Simulation summary

Pt₄Ni₃Sn (space group I4/mmm, tetragonal), spins ferromagnetic by HISS -> magnetic moment 0.55 Bohr magnetons per atom
Fe₂IrZn (space group Cmmm, orthorhombic), spins parallel by DFT-r2SCAN (remark: doubtful: it relaxed to a cell whose proportions differ from the given one's by over 8%) -> magnetic moment 1.63 Bohr magnetons per atom
Sr₂Co₂CuO₅ (space group Amm2, orthorhombic), on the lattice of Ca2Co2CuO5 by DFT-PBEsol -> magnetic moment 0.33 Bohr magnetons per atom
CaFeIrGe₂ (space group I4̄m2, tetragonal) by BEEF-vdW -> magnetic moment 0.20 Bohr magnetons per atom